{"compound": "orthorhombic MgZnO₂", "space_group": "Pmn2₁, No. 31", "system": "N incorporated on the O sublattice (N_O) (next to 1 Mg and 3 Zn), biaxial ε∥ = +1% on (001) ≡ {100}_tet, 25% N", "method": "PBEsol", "remark": "doubtful: the moment doesn't fit the electron count, so bands are partly filled on this k-mesh", "calculated maximum gap around the Fermi energy [eV]": 1.300, "calculated E_gap (HOMO-LUMO) [eV]": 0.000, "lab value": "Mg0.5Zn0.5O (alloy): band gap = 4.5 eV (film)"}
{"compound": "zincblende BN", "method": "PBE0", "calculated E_gap [eV]": 6.54, "lab value": "band gap = 6.4 eV (zincblende, 300 K)"}
{"compound": "rhombohedral W₄Se₇S", "space_group": "R3m, No. 160", "system": "sheet, number of layers: 1", "method": "HSE06@PBE", "remark": "doubtful", "ionisation energy [eV]": 5.19}
{"compound": "CoCu", "space_group": "P-6m2", "method": "MEAM (force field)", "B0 [GPa]": 197}
{"compound": "rhombohedral CoNi₃Pd₄", "space_group": "R3̄m, No. 166", "method": "SevenNet-0 (machine-learned potential)", "c44 [GPa]": 45.10, "maximum zone-centre phonon frequency ω_max of the modelled cell [cm-1]": 235.7, "ΔE_mix vs. R3̄m CoPd and R3̄m NiPd [meV/atom]": 7.872, "ν (Hill average)": 0.354, "longitudinal wave speed cL in a polycrystal [km/s]": 4.731, "isotropic aggregate VS [km/s]": 2.247}
{"compound": "trigonal BAlAsSb", "space_group": "P3m1, No. 156", "system": "(112̄0) surface, slab thickness = 3.8 Å", "method": "PBEsol", "ionisation energy [eV]": 5.11}
{"compound": "In2Al5AsSb6", "space_group": "Cm", "method": "LDA", "remark": "doubtful: it includes the strain energy of another functional's geometry", "ΔHf [eV atom⁻¹]": -0.19}
{"compound": "triclinic Bi₃SbSeTe₅", "space_group": "P1, No. 1", "method": "HSE03", "calculated E_gap [eV]": 0.42}